Q: What does HSE06 hybrid DFT give for a (100) slab of tetragonal CuIr (space group P4/nmm, No. 129) (10.8 Å slab)?
A: The work function is 4.83 eV.

Q: What does TM give for a (100) slab of tetragonal HfMgPt2Sr (space group I-4m2, No. 119) (8.7 Å slab)?
A: The work function is 3.41 eV.

Task: estimate the r2SCAN meta-GGA result for the (11-20) surface of Ba2PI (space group R-3m) (7.0 Å film).
Answer: electron affinity 1.93 eV

Q: What does DFT (PBEsol) give for tetragonal Cd5SSe4 (space group I-4, No. 82)?
A: The calculated widest gap near the Fermi level is 0.575 eV and the calculated gap between filled and empty levels is 0.575 eV.

Task: estimate the r2SCAN+SOC result for the (010) surface of WSi2C3 (space group Imm2) (14.3 Å film).
Answer: work function 5.33 eV

Q: What does r2SCAN meta-GGA give for the (100) surface of ZrRu2Si2 (space group I4/mmm) (4.1 Å film)?
A: The density of states within about 0.2 eV of the Fermi level is 0.975 states/eV per atom.

Task: estimate the PET-OMAD-S (machine-learned potential) result for tetragonal BaGeMg (space group P4/nmm, No. 129).
Answer: bulk modulus 32 GPa

Q: What does HSE06 hybrid DFT give for a (10-10) slab of hexagonal AsIrZr (space group P-62m, No. 189) (11.4 Å slab) (remark: doubtful: it includes the strain energy of another functional's geometry)?
A: The surface energy is 1.85 J/m2.

Q: What does HSE06 hybrid DFT give for neutral As_i in monoclinic AsPSb2Sc4 (space group P2/m, No. 10) (32-site supercell, all Δμ = 0 relative to the elemental phases) (remark: doubtful: it includes the strain energy of another functional's geometry)?
A: The formation energy is 2.52 eV.

Q: What does r2SCAN meta-GGA give for a (001) slab of tetragonal GaTi (space group I41/amd, No. 141) (19.2 Å slab)?
A: The mean distance to the nearest neighbour is 2.579 Å, the distance between the film's outermost nuclei is 16.70 Å and the shortest distance between two atoms is 2.480 Å.

Q: What does WC give for K_Sr (12-fold site) in monoclinic Ge2Pt4Sr3 (space group C2/m, No. 12) (sublattice concentration 1/9)?
A: The density of states within about 0.4 eV of the Fermi level is 0.430 states/eV per atom.

Q: What does WC give for rhombohedral GeHfMg2O6 (space group R3, No. 146)?
A: The electron effective mass is 0.44 m_e.

Q: What does HSE06 hybrid DFT give for the (001) surface of Ti3V2N4 (space group C2/m) (12.4 Å film)?
A: The density of states within about 0.2 eV of the Fermi level is 0.329 states/eV per atom.

Task: estimate the r2SCAN meta-GGA result for triclinic potassium trichloride (KCl3) (space group P-1, No. 2).
Answer: volume 32.2 Å³/atom

Q: What does MACE-MPA-0 (machine-learned potential) give for cubic Ni5PdSe8 (space group F-43m, No. 216)?
A: The longitudinal speed of sound in a polycrystal is 4.397 km/s, the transverse speed of sound in a polycrystal is 2.026 km/s and the elastic Debye temperature is 256.6 K.

Task: estimate the DFT (PBEsol) result for the (10-10) surface of CaCu2Si (space group R-3m) (4.7 Å film).
Answer: density of states within about 0.2 eV of the Fermi level 0.600 states/eV per atom